formula	case	functional	density [g/cm3]	shortest of the three unit-cell edge lengths [Å]	intermediate unit cell dimension [Å]	longest lattice parameter [Å]	lowest optic mode frequency at the Brillouin-zone centre [cm-1]
solid C4H11ClSi (SMILES C[Si](C)(C)CCl)	molecular crystal, space group Pna21, 4 formula units per primitive cell	rev-vdW-DF2	1.142	6.285	8.301	13.674	31